Calculated properties

crystal & symmetry & case & theory & remark & result \\
\hline
LiSr4Fe3O12 & Im-3m, no. 229 & - & DFT (PBEsol) & doubtful & spin polarisation near the Fermi level 13.30 % \\
Ti2MoCo6Ni3 & R3m, no. 160 & neutral antisite Ni on the Co sublattice (NiCo) (next to 6 Co, 1 Mo, 2 Ni and 3 Ti), 36 atoms per supercell & DFT (r2SCAN) & - & spin polarisation near the Fermi level -38.96 %; maximum local spin moment 0.936 Bohr magnetons \\
Mg2MnPd3 & P-3m1 & (10-10) surface, 11.4 Å film & DFT (r2SCAN) & not the ground state; doubtful & spin polarisation near the Fermi level -8.18 % \\
CoCu6Al & R-3m, no. 166 & (11-20) surface plane, 10.1 Å thick layer & DFT (PBEsol) & doubtful & spin polarisation near the Fermi level -53.57 % \\